Calculated properties

Task: estimate the G0W0@r²SCAN result for rhombohedral BaMgSnWO6 (R3m, no. 160).
Answer: minimum vertical gap from one-shot GW before the excitonic correction 4.23 eV

Task: estimate the G0W0@r²SCAN result for monoclinic BaTeF6 (P2_1/c, no. 14).
Answer: minimum vertical gap from one-shot GW before the excitonic correction 8.46 eV

Q: What does G0W0@r²SCAN give for monoclinic TlBa2F7 (P2_1/c, no. 14)?
A: The minimum vertical gap from one-shot GW before the excitonic correction is 7.28 eV.

Q: What does G0W0@r²SCAN give for orthorhombic RbCdCl3 (rubidium cadmium chloride) (Pnma, no. 62) (gap: G0W0)?
A: The minimum vertical gap from one-shot GW before the excitonic correction is 6.54 eV.

Task: estimate the G0W0@r²SCAN result for orthorhombic SiO(SeO3) (Pna2_1, no. 33).
Answer: minimum vertical gap from one-shot GW before the excitonic correction 7.45 eV

Task: estimate the G0W0@r²SCAN result for triclinic Na2N2O3 (P-1, no. 2) (gap: G0W0).
Answer: minimum vertical gap from one-shot GW before the excitonic correction 6.30 eV

Q: What does G0W0@r²SCAN give for tetragonal BaNbO2N (P4mm, no. 99) (gap: G0W0)?
A: The minimum vertical gap from one-shot GW before the excitonic correction is 3.59 eV.

Task: estimate the G0W0@r²SCAN result for BeWO4 (I-4) (gap: G0W0).
Answer: minimum vertical gap from one-shot GW before the excitonic correction 8.22 eV